DFT results

Task: estimate the r²SCAN result for Y₈P₃S₄ (No. 166) (spin-orbit: if heavy).
Answer: logarithmic average phonon frequency ω_log in r2SCAN, including any spin-orbit correction 19.4 meV, λ⟨ω²⟩ (r2SCAN, with any SOC correction) 133 meV² and pair-breaking current density in the absence of defects 0.00 MA/cm²

Q: What does r²SCAN give for Y₂PS (No. 166) (spin-orbit: if heavy)?
A: The logarithmic average phonon frequency ω_log in r2SCAN, including any spin-orbit correction is 21.4 meV, the λ⟨ω²⟩ (r2SCAN, with any SOC correction) is 175 meV² and the pair-breaking current density in the absence of defects is 0.00 MA/cm².

Task: estimate the r²SCAN result for Li₃ZnAl₂ (No. 141) (spin-orbit: if heavy).
Answer: logarithmic average phonon frequency ω_log in r2SCAN, including any spin-orbit correction 24.8 meV and λ⟨ω²⟩ (r2SCAN, with any SOC correction) 246 meV²

Task: estimate the r²SCAN result for Zr2Ni2Pd (Immm) (spin-orbit: if heavy).
Answer: logarithmic average phonon frequency ω_log in r2SCAN, including any spin-orbit correction 11.1 meV, r2SCAN London penetration depth λL in the clean limit, including any SOC correction 74 nm, r2SCAN superconducting coherence length in the clean limit, including any spin-orbit correction 71 nm, relative width of the superconducting gap distribution on the Fermi surface in r2SCAN, with any spin-orbit coupling correction 45 % and λ⟨ω²⟩ (r2SCAN, with any SOC correction) 159 meV²

Task: estimate the r²SCAN result for inverse perovskite La₃InO (spin-orbit: if heavy).
Answer: logarithmic average phonon frequency ω_log in r2SCAN, including any spin-orbit correction 13.1 meV and λ⟨ω²⟩ (r2SCAN, with any SOC correction) 102 meV²

Q: What does r²SCAN give for Y₂MgNi₂ (No. 127) (spin-orbit: if heavy)?
A: The logarithmic average phonon frequency ω_log in r2SCAN, including any spin-orbit correction is 13.3 meV, the r2SCAN London penetration depth λL in the clean limit, including any SOC correction is 67 nm, the r2SCAN superconducting coherence length in the clean limit, including any spin-orbit correction is 969 nm and the λep⟨(ħω)²⟩ is 99 meV².

Q: What does r²SCAN give for Sc₄GeS₃ (No. 65) (spin-orbit: if heavy)?
A: The logarithmic average phonon frequency ω_log in r2SCAN, including any spin-orbit correction is 23.1 meV, the r2SCAN London penetration depth λL in the clean limit, including any SOC correction is 50 nm, the r2SCAN superconducting coherence length in the clean limit, including any spin-orbit correction is 4962 nm, the λ⟨ω²⟩ (r2SCAN, with any SOC correction) is 226 meV² and the thermodynamic critical field Hc at 0 K is 1 mT.

Task: estimate the r²SCAN result for Ti₃VC₄ (No. 166) (spin-orbit: if heavy).
Answer: logarithmic average phonon frequency ω_log in r2SCAN, including any spin-orbit correction 37.1 meV, r2SCAN London penetration depth λL in the clean limit, including any SOC correction 67 nm, r2SCAN superconducting coherence length in the clean limit, including any spin-orbit correction 159 nm, relative width of the superconducting gap distribution on the Fermi surface in r2SCAN, with any spin-orbit coupling correction 63 % and λ⟨ω²⟩ (r2SCAN, with any SOC correction) 1125 meV²

Task: estimate the r²SCAN result for YZr₄N₄ (No. 12) (spin-orbit: if heavy).
Answer: logarithmic average phonon frequency ω_log in r2SCAN, including any spin-orbit correction 27.4 meV, r2SCAN London penetration depth λL in the clean limit, including any SOC correction 67 nm, r2SCAN superconducting coherence length in the clean limit, including any spin-orbit correction 42 nm, relative width of the superconducting gap distribution on the Fermi surface in r2SCAN, with any spin-orbit coupling correction 44 % and λ⟨ω²⟩ (r2SCAN, with any SOC correction) 924 meV²

Q: What does r²SCAN give for Ca₂Al₃ (No. 166) (spin-orbit: if heavy)?
A: The logarithmic average phonon frequency ω_log in r2SCAN, including any spin-orbit correction is 22.7 meV and the λ⟨ω²⟩ (r2SCAN, with any SOC correction) is 179 meV².

Q: What does r²SCAN give for KSc3Se4 (R-3m) (spin-orbit: if heavy)?
A: The logarithmic average phonon frequency ω_log in r2SCAN, including any spin-orbit correction is 14.2 meV, the r2SCAN London penetration depth λL in the clean limit, including any SOC correction is 96 nm, the r2SCAN superconducting coherence length in the clean limit, including any spin-orbit correction is 63 nm, the relative width of the superconducting gap distribution on the Fermi surface in r2SCAN, with any spin-orbit coupling correction is 73 % and the λ⟨ω²⟩ (r2SCAN, with any SOC correction) is 195 meV².

Q: What does r²SCAN give for Sc3Mg2Pd3 (P4mm) (spin-orbit: if heavy)?
A: The logarithmic average phonon frequency ω_log in r2SCAN, including any spin-orbit correction is 13.7 meV and the λ⟨ω²⟩ (r2SCAN, with any SOC correction) is 94 meV².